Measurements on NaIO4 (I41/a) find a density of 4.17 g/cm³. Within GGA-PBE, tetragonal scheelite NaIO<sub>4</sub> is found to have a density of 3.91 g/cm³, an energy above competing phases of 127 meV/atom and a cohesive energy of 3.08 eV/atom. HgPbF<sub>4</sub> [P2<sub>1</sub>/m] was studied in LDA, where its density equals 9.75 g/cm³. LiCa2Os3 [P63/mmc] was studied in r²SCAN, where its density equals 10.11 g/cm³, its energy above competing phases equals 23 meV/atom, its cohesive energy equals 5.00 eV/atom and its states at Fermi level equals 0.36 per eV per atom. Within r2SCAN+rVV10, SrCu3O4 [Cmmm] is found to have a density of 5.46 g/cm³ and a cohesive energy of 4.58 eV/atom.